Calculated properties

Task: estimate the DFT-r2SCAN result for Hf3Rh in Pm-3n (remark: doubtful: the cell is unstable against strain in DFT).
Answer: elastic constant C11 169.0 GPa, elastic constant C12 135.4 GPa and elastic constant C44 -51.82 GPa

Q: What does DFT (LDA) give for Ti4IrZn3 in Pmmm?
A: The density of states within about 0.2 eV of the Fermi level is 0.866 states/eV per atom.

Q: What does DFT-HSE06 give for LiCdSeH in R-3m?
A: The mean electron effective mass is 0.22 electron masses.

Task: estimate the DFT (LDA) result for ZrTi3Si2 in Fmm2 (remark: doubtful: the average over energy may be far from the value at the Fermi level itself, and can even change the other way).
Answer: density of states within about 0.2 eV of the Fermi level 0.607 states/eV per atom

Q: What does DFT-r2SCAN give for a nanosheet of SnGeSe4?
A: The calculated smallest direct gap is 0.706 eV.

Q: What does DFT-PBEsol give for MgTi3Ru4 in R-3m?
A: The density of states within about 0.2 eV of the Fermi level is 0.664 states/eV per atom, the shear modulus (Hill average) is 90.93 GPa, the Young's modulus (Hill average) is 237.9 GPa, the elastic constant C11 is 325.6 GPa, the elastic constant C12 is 142.4 GPa and the elastic constant C13 is 153.8 GPa.

Q: What does SCAN+rVV10 give for NbZrW2C4 in P-1?
A: The density of states within about 0.4 eV of the Fermi level is 0.355 states/eV per atom.

Task: estimate the DFT-HSE06 result for MoPt3 in R-3m.
Answer: density of states within about 0.2 eV of the Fermi level 0.584 states/eV per atom and mean Fermi velocity 7.034 10⁵ m/s

Task: estimate the DFT-PBEsol result for MnPt4Fe5 in P4/m.
Answer: volume 13.2 Å³ per atom

Task: estimate the r2SCAN+rVV10 result for Sc2CuGaO5 in P3m1.
Answer: calculated band gap 0.00 eV

Q: What does HISS give for CH7P7O4 in Pc (+1% biaxial strain in the (100) plane)?
A: The calculated smallest direct gap is 2.582 eV and the hole mass (harmonic mean over directions) is 1.617 m_e.

Q: What does DD-PBE0 give for Mg2ScNbO6 in Fm-3m?
A: The calculated band gap is 2.62 eV.